Computed values

1. am-HfO2 with a surface F concentration of 6.7 at./nm², surface Hf atom (bonded to 5 O and F, and to O of the adsorbate; 3.4 Å below the adsorbate-free surface's top heavy atom) beside intact adsorbed MoO2Cl2, surface coverage 0.84 nm⁻²: PBEsol ΔSCF on r2SCAN+rVV10 geometries (remark: its lab check passed, but had no case like this; one small patch, and a learned potential made the glass; the surface is metastable, as it has a lower form; its calibration, in a metal, may not carry over; at best metastable, as a reacted form is lower; less sure for a transition metal in a compound) Hf 4f7/2 binding energy (referenced to the vacuum level of the adsorbate-free surface, calibrated to one measured line) 22.01 eV